harmonic transition-state theory on r2SCAN+rVV10//rev-vdW-DF2 gives the reaction CH2C(C)CH2* → CH2CC* + CH2* on Al-terminated NiAl(100) (remark: the same calculation in rev-vdW-DF2 missed its lab check on barriers) a log₁₀ of the forward rate constant kf (s⁻¹) at 200 °C of -6.7, a log₁₀ of the forward rate constant kf (s⁻¹) at 300 °C of -3.1, a log₁₀ of the forward rate constant kf (s⁻¹) at 400 °C of -0.6 and a log10 of the reverse rate constant in s⁻¹ at 300 °C, per site at unit coverages of -2.8.
r²SCAN gives Ga at the metal/ceramic-type coincidence boundary joining Cu(111) to the Si-terminated (111) face of 3C-SiC (0.72 nm² of interface per solute atom, surface cell ratio 13:9, relative rotation 13.9°, residual SiC strain -1.4% / -1.4%) (remark: this method missed its lab check; an idealized interface, with no sites tried inside the SiC; the conductor would break within itself first; includes a transfer of charge that parted faces wouldn't have) a Rice-Wang change in work of separation per solute atom, solute on the SiC fracture surface (negative if embrittling) of -0.98 eV and a ΔW_sep (solute on the SiC fracture surface) of -0.22 J m-2.
HSE gives a Zn–Zn defect pair (ZnAl–ZnAl) in wurtzite AlN (lowest-energy configuration for each charge state) (remark: not checked against measurements) an Ω_rel at q = 0 of 8.4 Å³, a dE_f/dε for biaxial strain in the (001) plane, tension positive, q = 0 of -265 meV/%, a minimum ∂E_form/∂ε over orientations, uniaxial tension along [100] with lateral relaxation, charge state 0 of -100 meV/% and a maximum ∂E_form/∂ε over orientations, uniaxial tension along [100] with lateral relaxation, charge state 0 of -91 meV/%.
r²SCAN predicts that the V_O–He complex in RuO₂ (P4₂/mnm) (3 Ru and 1 O around the helium atom) (remark: run without spin, though r2SCAN would give the crystal moments; rough, from a coarse k-mesh) has a relaxation volume ΔV_rel of 3.4 Å³.
r²SCAN gives an O vacancy with 2 F atoms added near the interface between orthorhombic HfO₂(100) and amorphous SiO₂ (at a depth of 0.7 Å in orthorhombic HfO₂, measured from interface 1) (remark: one site in one model; includes a wider rearrangement of the stack; not checked against measurements) a binding energy (positive if bound) relative to 2 separate atoms of interstitial F 4.6 Å into the orthorhombic HfO2 (Fermi level at the CBM of orthorhombic HfO2) of 1.83 eV.
PBEsol on HSE06 geometries gives a Ta–Sr defect pair (TaHf–SrHf) in m-HfO₂ (charge -2, spin 1/2, about C1 symmetry, nucleus: O with 1 Ta at 2.04 Å and 2 Hf at 2.06 to 2.12 Å, 2.04 Å from the atom with the most spin) (remark: the sign means little, as η is near 1) a ¹⁷O quadrupole coupling constant of 1.53 MHz.
DD-r2SCAN predicts that Mg on Si's site in 3C-SiC (F-43m) (net spin 1 μB at charge -1 and 0 μB at charge -2) has a ΔQ (-1/-2) of 0.82 amu^½ Å and a largest atom displacement on changing charge state, -1/-2 of 0.08 Å.
r²SCAN gives an O atom (bonded to 1 Ga and 2 Zn; 3.42 Å from the defect) at interstitial H (charge -1; as a hydroxyl; nearest metals Zn at 2.5 Å, Zn at 2.5 Å, Ga at 2.6 Å, Ga at 2.6 Å and Ga at 2.9 Å) in amorphous In-Ga-Zn oxide (In:Ga:Zn = 1:2:1) (remark: not checked against measurements; a learned potential made the glass; metals trap two of the electrons, and in HSE06 such forms are almost never as stable as charge +1; includes a lasting rearrangement of the glass; without the cell's charged background, about 0.2 eV higher per unit of positive charge; with the core hole its sign may differ) an initial-state O 1s core-level binding energy shift relative to the O average in the defect-free film of 0.11 eV and a change in the atom's initial-state O 1s binding energy on introducing the defect of 0.03 eV.